First-principles data

transition-state theory on r²SCAN+rVV10 gives tricarbonyl(trimethylenemethane)ruthenium adsorbed on a full inhibitor layer of HCOOH (bound by HCOOH + OH* → CHO2* + H2O; 1.4 per nm²), less one molecule per cell, on SiOCH, modeled as methylated amorphous SiO2 with 2.8 Si-CH3 and 1.4 OH per nm² (1.45 nm² slab cell, gas phase at 10 Pa) (remark: not checked against measurements; one patch of a glass that a learned potential made; the slab may have a lower form; with estimated vibrations) a log10 of the equilibrium fractional coverage by the intact molecule, ignoring reactions (250 °C) of -9.3.